Relaxed structures from a DFT study of SiH2I2 adsorbed on Si-terminated tetragonal MoSi2(112) precovered with 2.4 (CH3)3CN per nm²

They can include metastable forms and reference structures, such as a clean host or a free molecule. Learned potentials proposed many of the starting structures, and made any amorphous part.

A slab (C16H38I2Mo32N4Si81), relaxed in rev-vdW-DF2 with the first 64 atoms held:
173
Lattice="12.8556 0 0 -0.0108 12.8556 0 0 0 30" pbc="T T F"
Si 0.033 0.033 6
Si 6.461 0.033 6
Si 3.244 3.247 6
Si 9.672 3.247 6
Si 0.028 6.461 6
Si 6.456 6.461 6
Si 3.239 9.675 6
Si 9.667 9.675 6
Si 4.03 0.817 6.673
Si 10.458 0.817 6.673
Si 0.814 4.031 6.673
Si 7.242 4.031 6.673
Si 4.025 7.245 6.673
Si 10.453 7.245 6.673
Si 0.808 10.459 6.673
Si 7.236 10.459 6.673
Mo 1.63 1.631 7.321
Mo 8.058 1.631 7.321
Mo 4.841 4.845 7.321
Mo 11.269 4.845 7.321
Mo 1.624 8.059 7.321
Mo 8.052 8.059 7.321
Mo 4.836 11.273 7.321
Mo 11.263 11.273 7.321
Si 5.657 2.445 7.968
Si 12.085 2.445 7.968
Si 2.44 5.659 7.968
Si 8.868 5.659 7.968
Si 5.652 8.873 7.968
Si 12.079 8.873 7.968
Si 2.435 12.087 7.968
Si 8.863 12.087 7.968
Si 0.015 0.015 8.641
Si 6.443 0.015 8.641
Si 3.226 3.229 8.641
Si 9.654 3.229 8.641
Si 0.01 6.443 8.641
Si 6.438 6.443 8.641
Si 3.221 9.657 8.641
Si 9.649 9.657 8.641
Mo 4.042 0.829 9.289
Mo 10.47 0.829 9.289
Mo 0.826 4.043 9.289
Mo 7.253 4.043 9.289
Mo 4.037 7.257 9.289
Mo 10.465 7.257 9.289
Mo 0.82 10.471 9.289
Mo 7.248 10.471 9.289
Si 1.642 1.643 9.937
Si 8.069 1.643 9.937
Si 4.853 4.857 9.937
Si 11.281 4.857 9.937
Si 1.636 8.071 9.937
Si 8.064 8.071 9.937
Si 4.847 11.285 9.937
Si 11.275 11.285 9.937
Si 5.639 2.427 10.609
Si 12.066 2.427 10.609
Si 2.422 5.641 10.609
Si 8.85 5.641 10.609
Si 5.633 8.855 10.609
Si 12.061 8.855 10.609
Si 2.417 12.069 10.609
Si 8.845 12.069 10.609
Mo 0.022 0.019 11.289
Mo 6.45 0.019 11.291
Mo 3.231 3.232 11.285
Mo 9.659 3.232 11.284
Mo 0.016 6.446 11.291
Mo 6.444 6.447 11.29
Mo 3.226 9.66 11.285
Mo 9.654 9.661 11.285
Si 4.026 0.801 11.859
Si 10.454 0.801 11.861
Si 0.811 4.042 11.88
Si 7.237 4.043 11.878
Si 4.021 7.232 11.876
Si 10.448 7.23 11.859
Si 0.806 10.469 11.88
Si 7.233 10.468 11.881
Si 1.629 1.592 12.634
Si 8.057 1.592 12.634
Si 1.627 8.019 12.638
Si 8.051 8.02 12.637
Si 4.8 4.845 12.7
Si 11.229 4.841 12.697
Si 4.796 11.268 12.7
Si 11.224 11.27 12.7
Mo 5.637 2.425 13.161
Mo 12.065 2.423 13.161
Mo 2.408 5.624 13.191
Mo 8.838 5.622 13.191
Mo 5.633 8.853 13.162
Mo 12.06 8.853 13.161
Mo 2.405 12.05 13.193
Mo 8.83 12.051 13.194
Si 6.26 0.076 13.856
Si 12.687 0.073 13.857
Si 3.257 3.228 13.889
Si 9.685 3.221 13.887
Si 6.248 6.5 13.863
Si 12.685 6.503 13.856
Si 3.253 9.643 13.89
Si 9.678 9.652 13.89
Si 3.945 0.848 14.372
Si 10.382 0.835 14.379
Si 0.925 3.782 14.366
Si 7.355 3.78 14.365
Si 3.95 7.261 14.419
Si 10.37 7.272 14.371
Si 0.921 10.21 14.371
Si 7.343 10.211 14.375
N 0.881 5.522 14.941
N 7.316 5.521 14.937
N 0.88 11.955 14.94
N 7.306 11.957 14.941
H 2.07 1.241 16.228
H 8.498 7.655 16.204
H 8.55 1.203 16.265
H 6.783 1.451 16.347
H 2.06 7.651 16.263
H 0.287 7.851 16.342
H 0.299 1.432 16.367
C 0.962 5.776 16.437
C 7.423 5.775 16.432
H 6.731 7.846 16.377
C 0.978 12.216 16.435
C 7.39 12.214 16.438
H 3.082 5.278 16.545
H 9.541 5.271 16.501
H 9.491 11.648 16.547
H 3.095 11.713 16.496
C 7.618 0.843 16.728
C 1.165 0.851 16.72
H 5.257 5.842 16.68
H 11.652 5.859 16.661
C 1.136 7.266 16.726
C 7.603 7.264 16.715
H 11.667 12.284 16.682
H 5.226 12.365 16.654
H 5.857 10.705 16.832
H 1.999 3.905 16.902
H 8.464 3.904 16.891
H 5.954 4.212 16.879
H 12.332 4.221 16.855
H 2.014 10.35 16.895
H 8.365 10.313 16.919
H 12.365 10.652 16.878
C 2.136 4.992 17.028
C 8.605 4.992 17.006
C 2.161 11.437 17.007
C 8.538 11.397 17.034
C 6.119 5.283 17.079
C 12.503 5.289 17.065
C 12.528 11.723 17.079
C 6.057 11.765 17.056
H 4.101 9.129 17.742
H 1.267 1.008 17.805
H 7.69 0.998 17.816
H 1.192 7.424 17.814
H 7.726 7.423 17.797
H 2.21 5.199 18.108
H 8.703 5.21 18.081
H 8.621 11.609 18.111
H 2.263 11.652 18.082
H 6.081 11.892 18.149
H 6.159 5.433 18.17
H 12.528 5.434 18.156
H 12.566 11.872 18.17
H 4.073 6.95 18.895
Si 4.128 8.425 19.052
I 6.211 8.999 20.224
I 2.181 9.114 20.389

A slab (C16H38I2Mo32N4Si81), relaxed in rev-vdW-DF2 with the first 64 atoms held:
173
Lattice="12.8556 0 0 -0.0108 12.8556 0 0 0 30" pbc="T T F"
Si 0.033 0.033 6
Si 6.461 0.033 6
Si 3.244 3.247 6
Si 9.672 3.247 6
Si 0.028 6.461 6
Si 6.456 6.461 6
Si 3.239 9.675 6
Si 9.667 9.675 6
Si 4.03 0.817 6.673
Si 10.458 0.817 6.673
Si 0.814 4.031 6.673
Si 7.242 4.031 6.673
Si 4.025 7.245 6.673
Si 10.453 7.245 6.673
Si 0.808 10.459 6.673
Si 7.236 10.459 6.673
Mo 1.63 1.631 7.321
Mo 8.058 1.631 7.321
Mo 4.841 4.845 7.321
Mo 11.269 4.845 7.321
Mo 1.624 8.059 7.321
Mo 8.052 8.059 7.321
Mo 4.836 11.273 7.321
Mo 11.263 11.273 7.321
Si 5.657 2.445 7.968
Si 12.085 2.445 7.968
Si 2.44 5.659 7.968
Si 8.868 5.659 7.968
Si 5.652 8.873 7.968
Si 12.079 8.873 7.968
Si 2.435 12.087 7.968
Si 8.863 12.087 7.968
Si 0.015 0.015 8.641
Si 6.443 0.015 8.641
Si 3.226 3.229 8.641
Si 9.654 3.229 8.641
Si 0.01 6.443 8.641
Si 6.438 6.443 8.641
Si 3.221 9.657 8.641
Si 9.649 9.657 8.641
Mo 4.042 0.829 9.289
Mo 10.47 0.829 9.289
Mo 0.826 4.043 9.289
Mo 7.253 4.043 9.289
Mo 4.037 7.257 9.289
Mo 10.465 7.257 9.289
Mo 0.82 10.471 9.289
Mo 7.248 10.471 9.289
Si 1.642 1.643 9.937
Si 8.069 1.643 9.937
Si 4.853 4.857 9.937
Si 11.281 4.857 9.937
Si 1.636 8.071 9.937
Si 8.064 8.071 9.937
Si 4.847 11.285 9.937
Si 11.275 11.285 9.937
Si 5.639 2.427 10.609
Si 12.066 2.427 10.609
Si 2.422 5.641 10.609
Si 8.85 5.641 10.609
Si 5.633 8.855 10.609
Si 12.061 8.855 10.609
Si 2.417 12.069 10.609
Si 8.845 12.069 10.609
Mo 0.022 0.019 11.29
Mo 6.45 0.019 11.29
Mo 3.231 3.232 11.285
Mo 9.659 3.232 11.285
Mo 0.017 6.446 11.29
Mo 6.445 6.447 11.291
Mo 3.226 9.66 11.286
Mo 9.654 9.66 11.285
Si 4.026 0.802 11.864
Si 10.454 0.802 11.861
Si 0.811 4.042 11.88
Si 7.237 4.042 11.879
Si 4.022 7.231 11.869
Si 10.448 7.23 11.858
Si 0.806 10.469 11.88
Si 7.233 10.469 11.881
Si 1.63 1.592 12.635
Si 8.057 1.592 12.635
Si 1.626 8.02 12.636
Si 8.052 8.02 12.637
Si 4.802 4.844 12.701
Si 11.23 4.841 12.699
Si 4.796 11.27 12.7
Si 11.224 11.269 12.7
Mo 5.637 2.425 13.161
Mo 12.065 2.424 13.161
Mo 2.409 5.623 13.191
Mo 8.837 5.622 13.192
Mo 5.633 8.853 13.163
Mo 12.06 8.852 13.161
Mo 2.404 12.051 13.193
Mo 8.831 12.051 13.192
Si 6.258 0.076 13.857
Si 12.689 0.073 13.857
Si 3.258 3.224 13.888
Si 9.685 3.222 13.888
Si 6.253 6.501 13.862
Si 12.688 6.503 13.857
Si 3.253 9.648 13.891
Si 9.678 9.65 13.889
Si 3.948 0.843 14.383
Si 10.38 0.838 14.378
Si 0.926 3.782 14.368
Si 7.353 3.78 14.369
Si 3.949 7.264 14.4
Si 10.377 7.265 14.367
Si 0.921 10.209 14.37
Si 7.346 10.211 14.374
N 0.886 5.524 14.941
N 7.317 5.522 14.94
N 0.879 11.952 14.942
N 7.308 11.958 14.939
H 2.057 1.237 16.235
H 8.525 1.224 16.246
H 8.575 7.621 16.228
H 2.076 7.655 16.247
H 6.811 7.874 16.332
H 0.285 1.425 16.367
H 6.755 1.444 16.355
C 0.981 5.779 16.437
C 7.425 5.782 16.434
H 0.303 7.853 16.353
C 0.966 12.21 16.438
C 7.398 12.217 16.435
H 9.529 5.22 16.511
H 3.1 5.274 16.52
H 3.086 11.714 16.532
H 9.507 11.683 16.526
C 1.15 0.846 16.724
C 7.605 0.85 16.723
H 5.261 5.92 16.685
H 11.671 5.861 16.677
C 1.16 7.27 16.724
C 7.648 7.267 16.709
H 5.232 12.335 16.66
H 11.654 12.275 16.665
H 5.892 10.686 16.842
H 2.016 3.905 16.889
H 8.413 3.887 16.912
H 12.356 4.224 16.871
H 5.906 4.268 16.88
H 2.007 10.343 16.91
H 8.406 10.332 16.911
H 12.351 10.645 16.871
C 2.159 4.992 17.015
C 8.585 4.972 17.016
C 2.145 11.432 17.025
C 8.562 11.418 17.023
C 6.105 5.333 17.082
C 12.527 5.294 17.076
C 12.512 11.717 17.072
C 6.076 11.751 17.063
H 1.248 1.004 17.81
H 7.693 1.005 17.81
H 1.243 7.427 17.811
H 7.74 7.433 17.793
H 4.828 8.35 17.823
H 2.251 5.2 18.091
H 8.687 5.196 18.089
H 8.653 11.634 18.099
H 2.226 11.652 18.101
H 12.561 5.441 18.166
H 6.148 5.48 18.173
H 6.106 11.89 18.155
H 12.538 11.869 18.162
Si 4.63 8.87 19.204
H 3.922 10.175 19.217
I 6.813 9.188 20.289
I 3.283 7.254 20.472

A slab (C16H38I2Mo32N4Si81), relaxed in rev-vdW-DF2 with the first 64 atoms held:
173
Lattice="12.8556 0 0 -0.0108 12.8556 0 0 0 30" pbc="T T F"
Si 0.033 0.033 6
Si 6.461 0.033 6
Si 3.244 3.247 6
Si 9.672 3.247 6
Si 0.028 6.461 6
Si 6.456 6.461 6
Si 3.239 9.675 6
Si 9.667 9.675 6
Si 4.03 0.817 6.673
Si 10.458 0.817 6.673
Si 0.814 4.031 6.673
Si 7.242 4.031 6.673
Si 4.025 7.245 6.673
Si 10.453 7.245 6.673
Si 0.808 10.459 6.673
Si 7.236 10.459 6.673
Mo 1.63 1.631 7.321
Mo 8.058 1.631 7.321
Mo 4.841 4.845 7.321
Mo 11.269 4.845 7.321
Mo 1.624 8.059 7.321
Mo 8.052 8.059 7.321
Mo 4.836 11.273 7.321
Mo 11.263 11.273 7.321
Si 5.657 2.445 7.968
Si 12.085 2.445 7.968
Si 2.44 5.659 7.968
Si 8.868 5.659 7.968
Si 5.652 8.873 7.968
Si 12.079 8.873 7.968
Si 2.435 12.087 7.968
Si 8.863 12.087 7.968
Si 0.015 0.015 8.641
Si 6.443 0.015 8.641
Si 3.226 3.229 8.641
Si 9.654 3.229 8.641
Si 0.01 6.443 8.641
Si 6.438 6.443 8.641
Si 3.221 9.657 8.641
Si 9.649 9.657 8.641
Mo 4.042 0.829 9.289
Mo 10.47 0.829 9.289
Mo 0.826 4.043 9.289
Mo 7.253 4.043 9.289
Mo 4.037 7.257 9.289
Mo 10.465 7.257 9.289
Mo 0.82 10.471 9.289
Mo 7.248 10.471 9.289
Si 1.642 1.643 9.937
Si 8.069 1.643 9.937
Si 4.853 4.857 9.937
Si 11.281 4.857 9.937
Si 1.636 8.071 9.937
Si 8.064 8.071 9.937
Si 4.847 11.285 9.937
Si 11.275 11.285 9.937
Si 5.639 2.427 10.609
Si 12.066 2.427 10.609
Si 2.422 5.641 10.609
Si 8.85 5.641 10.609
Si 5.633 8.855 10.609
Si 12.061 8.855 10.609
Si 2.417 12.069 10.609
Si 8.845 12.069 10.609
Mo 0.023 0.018 11.288
Mo 6.45 0.019 11.29
Mo 3.231 3.23 11.285
Mo 9.66 3.232 11.283
Mo 0.015 6.445 11.29
Mo 6.443 6.448 11.294
Mo 3.225 9.66 11.285
Mo 9.654 9.661 11.285
Si 4.027 0.8 11.86
Si 10.454 0.799 11.855
Si 0.813 4.043 11.879
Si 7.235 4.045 11.875
Si 4.022 7.235 11.893
Si 10.447 7.231 11.857
Si 0.807 10.468 11.881
Si 7.233 10.468 11.884
Si 1.63 1.591 12.632
Si 8.057 1.592 12.632
Si 1.629 8.02 12.639
Si 8.049 8.021 12.638
Si 4.798 4.848 12.701
Si 11.227 4.838 12.689
Si 4.797 11.268 12.703
Si 11.225 11.268 12.7
Mo 5.637 2.424 13.159
Mo 12.064 2.421 13.159
Mo 2.406 5.627 13.189
Mo 8.84 5.622 13.188
Mo 5.634 8.856 13.161
Mo 12.06 8.854 13.16
Mo 2.405 12.051 13.195
Mo 8.831 12.05 13.194
Si 12.686 6.503 13.849
Si 6.26 0.078 13.856
Si 12.692 0.073 13.852
Si 3.26 3.231 13.89
Si 9.686 3.223 13.883
Si 6.237 6.504 13.875
Si 3.258 9.641 13.893
Si 9.674 9.65 13.889
Si 3.948 0.846 14.373
Si 10.384 0.837 14.362
Si 0.928 3.781 14.358
Si 7.356 3.78 14.354
Si 10.365 7.278 14.366
Si 0.923 10.212 14.375
Si 7.336 10.214 14.387
Si 3.939 7.268 14.471
N 0.868 5.515 14.939
N 7.322 5.517 14.931
N 0.878 11.959 14.941
N 7.314 11.968 14.939
H 2.071 1.247 16.226
H 8.575 1.236 16.224
H 1.842 7.725 16.198
H 6.808 1.476 16.335
H 8.545 7.614 16.262
H 0.301 1.45 16.352
C 7.436 5.75 16.431
C 0.923 5.766 16.438
H 0.068 7.773 16.393
H 6.775 7.83 16.351
C 0.965 12.229 16.435
C 7.424 12.243 16.432
H 9.555 5.251 16.48
H 3.082 11.714 16.535
H 9.526 11.676 16.503
H 3.069 5.408 16.554
H 11.612 5.683 16.62
C 1.16 0.865 16.713
C 7.652 0.875 16.705
H 5.267 5.761 16.658
C 7.62 7.236 16.728
C 0.988 7.265 16.721
H 11.653 12.316 16.662
H 5.262 12.39 16.683
H 8.487 3.878 16.872
H 2.076 3.965 16.895
H 12.411 4.108 16.874
H 6.011 4.155 16.881
H 8.407 10.349 16.921
H 1.988 10.357 16.907
H 5.903 10.736 16.883
H 12.336 10.68 16.871
C 8.625 4.966 16.99
C 2.142 5.058 17.031
C 2.135 11.443 17.024
C 8.584 11.434 17.015
C 6.14 5.233 17.072
C 12.495 5.192 17.055
C 6.105 11.801 17.079
C 12.506 11.751 17.07
H 1.256 1.027 17.799
H 7.744 1.037 17.791
H 1.109 7.434 17.802
H 7.692 7.394 17.816
H 8.729 5.179 18.066
H 2.2 5.262 18.111
H 12.488 5.367 18.143
H 2.22 11.654 18.102
H 8.691 11.662 18.087
H 6.16 5.397 18.16
H 12.533 11.905 18.159
H 6.152 11.956 18.168
I 4.231 8.405 18.278
H 4.592 11.065 20.124
Si 4.942 9.628 20.284
I 7.377 9.484 20.625
H 4.284 9.047 21.484

A slab (C16H38I2Mo32N4Si81), relaxed in rev-vdW-DF2 with the first 64 atoms held:
173
Lattice="12.8556 0 0 -0.0108 12.8556 0 0 0 30" pbc="T T F"
Si 0.033 0.033 6
Si 6.461 0.033 6
Si 3.244 3.247 6
Si 9.672 3.247 6
Si 0.028 6.461 6
Si 6.456 6.461 6
Si 3.239 9.675 6
Si 9.667 9.675 6
Si 4.03 0.817 6.673
Si 10.458 0.817 6.673
Si 0.814 4.031 6.673
Si 7.242 4.031 6.673
Si 4.025 7.245 6.673
Si 10.453 7.245 6.673
Si 0.808 10.459 6.673
Si 7.236 10.459 6.673
Mo 1.63 1.631 7.321
Mo 8.058 1.631 7.321
Mo 4.841 4.845 7.321
Mo 11.269 4.845 7.321
Mo 1.624 8.059 7.321
Mo 8.052 8.059 7.321
Mo 4.836 11.273 7.321
Mo 11.263 11.273 7.321
Si 5.657 2.445 7.968
Si 12.085 2.445 7.968
Si 2.44 5.659 7.968
Si 8.868 5.659 7.968
Si 5.652 8.873 7.968
Si 12.079 8.873 7.968
Si 2.435 12.087 7.968
Si 8.863 12.087 7.968
Si 0.015 0.015 8.641
Si 6.443 0.015 8.641
Si 3.226 3.229 8.641
Si 9.654 3.229 8.641
Si 0.01 6.443 8.641
Si 6.438 6.443 8.641
Si 3.221 9.657 8.641
Si 9.649 9.657 8.641
Mo 4.042 0.829 9.289
Mo 10.47 0.829 9.289
Mo 0.826 4.043 9.289
Mo 7.253 4.043 9.289
Mo 4.037 7.257 9.289
Mo 10.465 7.257 9.289
Mo 0.82 10.471 9.289
Mo 7.248 10.471 9.289
Si 1.642 1.643 9.937
Si 8.069 1.643 9.937
Si 4.853 4.857 9.937
Si 11.281 4.857 9.937
Si 1.636 8.071 9.937
Si 8.064 8.071 9.937
Si 4.847 11.285 9.937
Si 11.275 11.285 9.937
Si 5.639 2.427 10.609
Si 12.066 2.427 10.609
Si 2.422 5.641 10.609
Si 8.85 5.641 10.609
Si 5.633 8.855 10.609
Si 12.061 8.855 10.609
Si 2.417 12.069 10.609
Si 8.845 12.069 10.609
Mo 0.022 0.019 11.291
Mo 6.449 0.019 11.291
Mo 3.231 3.232 11.285
Mo 9.659 3.232 11.285
Mo 0.017 6.447 11.29
Mo 6.444 6.446 11.29
Mo 3.226 9.66 11.285
Mo 9.653 9.659 11.285
Si 4.026 0.802 11.861
Si 10.454 0.803 11.87
Si 0.81 4.041 11.881
Si 7.239 4.041 11.879
Si 4.021 7.23 11.861
Si 10.449 7.229 11.862
Si 0.804 10.47 11.878
Si 7.233 10.47 11.879
Si 1.629 1.592 12.636
Si 8.059 1.592 12.637
Si 1.624 8.02 12.634
Si 8.052 8.02 12.635
Si 4.801 4.841 12.698
Si 11.229 4.841 12.701
Si 4.796 11.27 12.698
Si 11.223 11.271 12.701
Mo 5.637 2.425 13.161
Mo 12.066 2.425 13.162
Mo 2.409 5.623 13.193
Mo 8.836 5.623 13.193
Mo 5.631 8.852 13.161
Mo 12.059 8.852 13.161
Mo 2.404 12.05 13.191
Mo 8.831 12.051 13.192
Si 6.261 0.076 13.86
Si 12.684 0.073 13.861
Si 3.257 3.223 13.889
Si 9.685 3.219 13.89
Si 6.253 6.503 13.855
Si 12.682 6.502 13.857
Si 3.252 9.651 13.888
Si 9.679 9.651 13.889
Si 3.949 0.841 14.377
Si 10.382 0.835 14.402
Si 0.924 3.782 14.373
Si 7.352 3.782 14.368
Si 3.944 7.269 14.377
Si 10.372 7.268 14.381
Si 0.92 10.209 14.366
Si 7.347 10.212 14.365
N 0.887 5.528 14.939
N 7.308 5.526 14.938
N 0.881 11.951 14.939
N 7.305 11.952 14.942
H 2.08 1.22 16.23
H 2.091 7.651 16.249
H 8.534 1.199 16.268
H 8.519 7.639 16.25
H 0.311 1.419 16.379
H 6.765 1.429 16.374
C 0.977 5.787 16.435
C 7.396 5.779 16.435
H 0.321 7.868 16.354
H 6.749 7.864 16.363
C 0.978 12.199 16.436
C 7.395 12.198 16.441
H 9.505 5.237 16.526
H 3.088 5.253 16.531
H 3.095 11.687 16.515
H 9.505 11.656 16.536
C 1.175 0.832 16.727
C 7.61 0.827 16.741
H 5.231 5.894 16.668
H 11.665 5.898 16.669
C 1.171 7.275 16.724
C 7.598 7.266 16.727
H 5.23 12.318 16.671
H 11.668 12.287 16.683
H 12.33 4.252 16.84
H 1.986 3.902 16.908
H 8.393 3.89 16.896
H 5.889 4.245 16.851
H 2.01 10.323 16.894
H 8.395 10.303 16.886
H 12.348 10.646 16.858
H 5.883 10.667 16.851
C 2.142 4.988 17.025
C 8.556 4.975 17.019
C 2.155 11.41 17.013
C 8.555 11.386 17.021
C 6.076 5.31 17.065
C 12.513 5.316 17.064
C 6.073 11.73 17.068
C 12.524 11.713 17.073
H 1.287 0.983 17.812
H 7.696 0.973 17.829
H 1.254 7.43 17.811
H 7.687 7.417 17.815
H 10.394 2.603 17.95
H 2.229 5.204 18.101
H 8.646 5.184 18.095
H 2.248 11.622 18.09
H 8.64 11.585 18.099
H 6.109 5.448 18.157
H 12.545 5.453 18.156
H 12.56 11.847 18.165
H 6.104 11.866 18.16
H 12.56 2.461 19.122
Si 11.083 2.498 19.265
I 10.365 0.424 20.366
I 10.507 4.442 20.653
